DFT results

[DFT-LDA] Nb₂S(100) surface (P4/nmm), 6.7 Å film (remark: doubtful: it includes the strain energy of another functional's geometry): γ_surf = 2.30 J/m²
[optB88-vdW] La₃Ni₈Au (Cm), neutral La vacancy defect (VLa) (next to 4 La and 12 Ni), 36-atom cell, from the pure elements (remark: doubtful: it includes the strain energy of another functional's geometry): energy of formation = 1.23 eV
[DFT-LDA] Bi₂InS₄I(010) surface (C2/m), 7.9 Å film: E_vac − E_CBM = 4.07 eV
[HSE] Mo₅Ir₄Ni (P4/mmm): density of states N(E) averaged over approximately EF ± 0.2 eV = 0.428 states/eV per atom
[MACE-MPA-0 (machine-learned potential)] SrLa₂SnO₆(001) surface (P2₁/c), 12.0 Å film: γ_surf = 0.77 J/m²
[r2SCAN+SOC] Ca₂Zn₇Ga (P-4m2), Au at the Zn position (AuZn) (site 2 of 5), 14.3% Au: density of states N(E) averaged over approximately EF ± 0.4 eV = 0.391 states/eV per atom
[v2-sregTM] RhIn₂, (10-10) thin film, about 13 Å thick: density of states N(E) averaged over approximately EF ± 0.2 eV = 0.475 states/eV per atom
[rev-vdW-DF2] MgPtPdAu (Pmmm): density of states N(E) averaged over approximately EF ± 0.4 eV = 0.629 states/eV per atom
[PET-MAD-S 1.6+D3(BJ) (machine-learned potential)] Al₂B₄N₅P (R3): softest optical mode frequency at q = 0 (negative if unstable) = 61.55 1/cm
[OFR2] Nb₅Te₄ (I4/m), Al at the Nb position (AlNb) (7-fold site), 6.67% Al (remark: doubtful: the cells may differ in a second way, such as a distortion that only some of them made, so their differences needn't come from the stated change): density of states N(E) averaged over approximately EF ± 0.4 eV = 0.545 states/eV per atom
[r²SCAN] ZrAuGe₂ (C2/m), neutral Au on the Ge site (AuGe) (next to 4 Au and 4 Zr), 32-atom cell: density of states N(E) averaged over approximately EF ± 0.4 eV = 0.399 states/eV per atom
[HSE] spinel cadmium indium oxide (Fd-3m): calculated electronic band gap = 2.54 eV
[GGA-PBEsol] Sr3Cu2Ga7 (C2/m), (100) surface, 4.6 Å film: workfunction = 3.31 eV
[r2SCAN+rVV10] Fe₄Ni(10-11) surface (R-3m), 4.2 Å film: density of states N(E) averaged over approximately EF ± 0.2 eV = 0.893 states/eV per atom, spin polarization near the Fermi level = -66.36 %, maximum local spin moment = 3.086 μ_B
[GGA-PBEsol] Cs₅CuAs₂ (R-3m) (remark: without LO-TO splitting): highest optical phonon frequency at Γ = 265 1/cm
[HSE12s] Ga₃Al₂N₂P₃(100) surface (I-4m2), 7.2 Å film (remark: doubtful: the cells may differ in a second way, such as a distortion that only some of them made, so their differences needn't come from the stated change): calculated minimum vertical band gap = 1.311 eV